When Ba₂P₂O₇ (C2/c) is calculated with r2SCAN, the net magnetization is 0.00 μB/atom.
We ran PBE on LaAl₂Ge₂ (I4/mmm) and found that its net magnetization is 0.00 μB/atom.
We ran r²SCAN+rVV10 on ThP (Fm-3m) and found that its net magnetization is 0.00 μB/atom.
We ran r²SCAN+rVV10 on RbCdBr₃ (Pnma) and found that its net magnetization is 0.00 μB/atom.
We ran r2SCAN on KLiZnO2 (I-4m2) and found that its net magnetization is 0.00 μB/atom.
We ran r2SCAN on LaCuGa₃ (I4mm) and found that its net magnetization is 0.00 μB/atom.
When purple plague (AuAl₂) is calculated with PBE, the net magnetization is 0.00 μB/atom.
When SbAsSe3 (P21/c) is calculated with r²SCAN+rVV10, the net magnetization is 0.00 μB/atom.
We ran r2SCAN on Y₂Co₂Ga (Immm) and found that its net magnetization is 0.48 μB/atom.
We ran r2SCAN on Hg₂Ta₂O₇ (Fd-3m) and found that its net magnetization is 0.00 μB/atom.
We ran PBE on NbRh₅ (P-62m) and found that its net magnetization is 0.00 μB/atom.
We ran r²SCAN+D4 on HfNF (R-3m) and found that its net magnetization is 0.00 μB/atom.